First-principles data

clean Si(001)-2×1, reaction PH2C(CH3)3(g) → PHC(CH3)3* + H* (dissociative adsorption) at the two atoms of one dimer (bare Si and bare Si), 2.36 nm² cell
functional: r2SCAN+rVV10
ΔE_ZPE of the intrinsic activation barrier (adsorbed state → TS): -0.11 eV
ZPE correction to the transition state energy, referenced to the separated reactants: -0.06 eV
ZPE(adsorbed state before reaction) − ZPE(separated reactants): 0.05 eV
change in zero-point energy from the separated reactants to the product: 0.01 eV

GaN(10-10), with one F on each top Ga and one H on each top N, etch step *GaF + *N + HF(g) + H2O(g) → *GaF-F + *N-H + H2O(g) (HF splitting its H-F bond over GaF and N, with H2O as the proton's relay), 0.99 nm² cell
functional: r2SCAN+rVV10
change in zero-point energy from the adsorbed state to the transition state: -0.07 eV
ZPE correction to the transition-state energy (vs. separated reactants): 0.11 eV
ΔZPE for co-adsorbing both reactant molecules prior to reaction: 0.19 eV
zero-point vibrational energy correction to the overall reaction energy, separated reactants to separated products: 0.11 eV

noncrystalline SiO2 with a mixed termination of Me3SiO (2.1 per nm²) and OH (2.1 per nm²), etch step (*O)3Si(OH) + H2O(g) → (*O)2Si(OH)2 + *OH (H2O breaking the Si-O back bond), Si center with Si-O distances of 1.60, 1.61, 1.62 and 1.65 Å before reaction, 1.65 Å bond cleaved, 1.45 nm² simulation cell
functional: r2SCAN+rVV10
remark: one patch of a glass that a learned potential made; one site of one small amorphous model
vibrational zero-point correction to ΔE‡ with respect to the pre-reaction adsorption complex: -0.05 eV
zero-point energy correction to the TS energy with respect to the isolated reactants: 0.04 eV
ΔE_ZPE of adsorption into the pre-reaction state: 0.09 eV
ΔZPE_rxn (separated reactants → product): 0.09 eV

bare Si(001)-(2×1) surface, biaxial strain +1.5%, reaction C (adatom) + Si (top layer) → C (top layer) + Si (adatom) (an adatom's exchange into the top layer), 2.44 nm² surface cell
functional: r2SCAN+rVV10
remark: a bare dimer is flat rather than buckled in some state; on this stretched face a flat dimer may be lower
ΔZPE‡ from the initial state of the path: -0.03 eV
ZPE(final state) − ZPE(initial state): -0.01 eV

otherwise H-terminated Si(110), reaction F* + H* → HF(g) (recombinative desorption) at two bonded surface atoms (Si-F and Ge-H), 1.25 nm² supercell
functional: r2SCAN+rVV10
zero-point correction to the activation barrier: -0.08 eV
zero-point correction to the reaction energy (to the separated products): -0.04 eV

β-Si3N4(0001) with 6.0 × 10¹⁴ NH2/cm² and 6.0 × 10¹⁴ NH/cm², etch step (*N)2(*NH)ZrF + HF(g) + H2O(g) → (*N)2ZrF2···*NH2 + H2O(g) (HF adding across the Zr-N back bond (to *NH), with H2O as the proton's relay; Zr in place of the reacting Si atom; the site also has a dative bond to *NH), 1.50 nm² surface cell
functional: r2SCAN+rVV10
vibrational zero-point correction to ΔE‡ with respect to the pre-reaction adsorption complex: -0.07 eV
zero-point energy correction to the TS energy with respect to the isolated reactants: 0.14 eV
ΔZPE for co-adsorption of both molecules prior to reaction: 0.20 eV
zero-point contribution to ΔE_rxn from separated reactants to separated products: 0.16 eV

Mo(110) with its terrace covered by 5.4 Cl per nm², etch step *MoCl2 + *Cl → MoCl3(g) (the Mo is an adatom, and takes Cl from the terrace), 1.12 nm² surface cell
functional: r2SCAN+rVV10
remark: a structure isn't fully relaxed
zero-point-energy contribution to the activation barrier: -0.02 eV

Ge(111) with a full layer of Br, one on each top Ge atom, etch step (*Ge)2GeBr2 + HBr(g) → (*Ge)GeBr3 + *GeH (HBr breaking the Ge-Ge back bond; once the site has reacted with 1 Br2), 1.25 nm² surface cell
functional: r2SCAN+rVV10
remark: an adsorbed atom starts beneath the surface; includes the strain of a crowded layer; other bonds change too; the saddle covers only a later part of the step
ZPVE correction to the energy barrier measured from the first point of the pathway: -0.04 eV
ZPE correction to the transition-state energy (vs. separated reactants): -0.02 eV

2×1-reconstructed clean Ge(001), reaction BH3(g) → BH2* + H* (dissociative adsorption; BH2 goes to the Sn atom and H to the Ge atom) at the two atoms of one dimer (bare Ge and bare Sn), 2.56 nm² surface cell
functional: r2SCAN+rVV10
remark: the adsorbed state is at another site
ΔE_ZPE of the intrinsic activation barrier (adsorbed state → TS): -0.05 eV
ZPE(adsorbed state before reaction) − ZPE(separated reactants): 0.08 eV

m-HfO2(-111) fluorinated to 18.3 F per nm², ligand transfer F* + SiCl2(CH3)2 → Cl* + SiFCl(CH3)2, which hands Cl to a top Hf atom (originally bonded to 5 F and 3 O), 1.31 nm² surface cell
functional: r2SCAN+rVV10
remark: the starting site has a lower form; the surface is metastable, as it has a lower form
change in zero-point energy from the adsorbed state to the transition state: 0.00 eV
ZPE correction to the transition-state energy (vs. separated reactants): 0.02 eV
ZPE correction to E_ads before reaction: 0.03 eV

clean CoSi2(111) surface terminated by a Si-Co-Si trilayer, etch step HBr(g) → Br (on 1 Co and 1 Si) + H (on 1 Co and 1 Si) (HBr breaking its H-Br bond), 1.10 nm² surface cell
functional: r2SCAN+rVV10
change in zero-point energy from the adsorbed state to the transition state: -0.06 eV
ZPE correction to the transition-state energy (vs. separated reactants): -0.05 eV
ZPE correction to E_ads before reaction: 0.01 eV
ΔE_ZPE for the reaction, from isolated reactants to product: 0.05 eV